Q: What does r²SCAN+rVV10 give for orthorhombic InMg4PSe4 (Pmn21)?
A: The mean atomic volume is 21.4 Å³/atom.